First-principles data

HgCd4SeTe4 in #8; r2SCAN; hole mass (harmonic mean over directions): 0.169 m_e
MgRb2Cl2Br2 in #139; r2SCAN; hole mass (harmonic mean over directions): 1.947 m_e
Ge2PtSe2Te2 in #12; TASK; hole mass (harmonic mean over directions): 0.393 m_e
CuScCaSe3 in #11; PBEsol (remark: doubtful: the gap is so narrow that the bands may be inverted); hole mass (harmonic mean over directions): 0.545 m_e
SnCl2 in #12, two-dimensional structure, 1 monolayer; rVV10; hole mass (harmonic mean over directions): 2.556 m_e
Sr3AsSb in #59; LDA; hole mass (harmonic mean over directions): 0.841 m_e
ZnCu2Br4 in #111; r2SCAN; hole mass (harmonic mean over directions): 1.245 m_e; shear modulus (Hill average): 11.20 GPa; Young's modulus (Hill average): 29.68 GPa; elastic constant C11: 36.57 GPa; elastic constant C12: 21.63 GPa; elastic constant C13: 25.20 GPa
MgS2C2O6F6 in #148, two-dimensional structure, 1 monolayer; rVV10 (remark: doubtful); hole mass (harmonic mean over directions): 5.438 m_e
ordered Sn0.5Ge0.5N in #46; HSE06; hole mass (harmonic mean over directions): 0.577 m_e
GeI2 in #166, two-dimensional structure, thickness of 3 layers; r²SCAN+rVV10; hole mass (harmonic mean over directions): 1.254 m_e
AlGaMgS3Se in #1; WC; hole mass (harmonic mean over directions): 1.283 m_e
PdSe6I2 in #2, two-dimensional structure, thickness of 4 layers; r²SCAN+D3(BJ)-ATM (remark: doubtful); hole mass (harmonic mean over directions): 1.126 m_e
CaSb2O4 in #12, two-dimensional structure, 1 monolayer; rVV10; hole mass (harmonic mean over directions): 1.075 m_e
GaInTeS in #6; r2SCAN; hole mass (harmonic mean over directions): 0.356 m_e
MgLiNaTe2 in #8; PBEsol; hole mass (harmonic mean over directions): 0.604 m_e; shear modulus (Hill average): 13.05 GPa; Young's modulus (Hill average): 33.28 GPa; Poisson's ratio (Hill average): 0.276; longitudinal speed of sound in a polycrystal: 3.358 km/s; transverse speed of sound in a polycrystal: 1.869 km/s
Nb2AlLaO8 in #3; LDA (remark: doubtful); hole mass (harmonic mean over directions): 1.290 m_e
GaInSe3 in #36; r²SCAN+D3(BJ); hole mass (harmonic mean over directions): 0.632 m_e
InSbTe3 in #62, two-dimensional structure, thickness of 4 layers; r²SCAN+rVV10+SOC; hole mass (harmonic mean over directions): 0.406 m_e
Zn3Hg2Se2STe2 in #8; r2SCAN (remark: doubtful); hole mass (harmonic mean over directions): 0.150 m_e
Al2CuAgSe4 in #38; HSE06; hole mass (harmonic mean over directions): 0.436 m_e
Ga3TeSeS in Cm; r2SCAN; hole mass (harmonic mean over directions): 0.466 m_e
BaN3Cl in #11; mBEEF (remark: doubtful); hole mass (harmonic mean over directions): 6.416 m_e
NbK2FrO4 in #121; r2SCAN; hole mass (harmonic mean over directions): 2.897 m_e
LaNa2SbTe2S2 in #10; r²SCAN+D3(BJ)-ATM; hole mass (harmonic mean over directions): 0.469 m_e